First-principles data

Bi$_{2}$InSbS$_{2}$Te$_{4}$ (Pm), 2D slab, 2 layers thick by PBE+D3(BJ) (remark: doubtful) → orientationally averaged effective hole mass (harmonic average) 0.424 m_0
ordered Si$_{1.5}$Ge$_{1.5}$N$_{4}$ (C2) by WC (remark: doubtful) → orientationally averaged effective hole mass (harmonic average) 1.406 m_0